Computed values

At the r2SCAN+rVV10 level, a regular Si–O bond near the interface of orthorhombic-phase HfO2(100) on amorphous SiO2 (0.6 Å into the amorphous SiO2 from interface 1, total charge 0, reaction: among the atoms of Si-O + H2O, a step that breaks Hf-O, Hf-O and O-H and forms Hf-O and O-H) (remark: one path at one site in one model; a more direct path may be much lower; not checked against measurements) shows a transition-state energy, ETS, with the bare neutral site and H2O in the gas phase as the energy zero of 0.57 eV.

According to r2SCAN+rVV10, near-interface V_O, SiO2 on Si-strained Si0.75Ge0.25(001) (0.9 Å into the Si0.75Ge0.25 from interface 1, total charge 0, reaction: Si-Si + H2O → Si-OH + H-Si) (remark: one path at one site in one model; the bonds that change differ from those named; not checked against measurements) has a transition-state energy, ETS, with the bare neutral site and H2O in the gas phase as the energy zero of 0.04 eV and an energy of the final state with respect to the neutral site plus free H2O of -1.44 eV.

According to HISS, a regular Al-O bond near the interface of Al2O3 on 4H-SiC(0001) (1.3 Å into the amorphous Al2O3 from interface 1, the Si face, (0001), of 4H-SiC against Al2O3, total charge 0, reaction: Al-O + H2O → Al-OH + H-O) (remark: one path at one site in one model; an end point may not be fully relaxed; r2SCAN's zero-point terms may not suit the hybrids; not checked against measurements) has a transition-state energy, ETS, with the bare neutral site and H2O in the gas phase as the energy zero of 1.00 eV.

According to hybrid DFT (HSE06), V_O near the a-Al2O3/a-SiO2 interface (0.9 Å into the amorphous SiO2 from interface 1, total charge 0, reaction: Si-Si + H2O → Si-OH + H-Si) (remark: one path at one site in one model; an end point may not be fully relaxed; more than one step, with one saddle converged; not checked against measurements) has a transition-state energy, ETS, with the bare neutral site and H2O in the gas phase as the energy zero of 1.89 eV.